amorphous HfO2 with 6.7 OH per 100 Å² of surface, dicarbonyl(cyclopentadienyl)cobalt adsorbed, 1.19 nm² periodic slab, gas held at 10 Pa by transition-state theory on HSE06-D3(BJ)//r2SCAN+rVV10 (remark: not checked against measurements; one patch of a glass that a learned potential made) => common logarithm of the fraction of sites occupied by the intact molecule at equilibrium at 250 °C, disregarding reactions -4.0